First-principles data

GGA-PBEsol run on Mg₃Y₃IrCuZn in P3, trigonal finished: density of states within about 0.4 eV of the Fermi energy = 0.779 states/eV per atom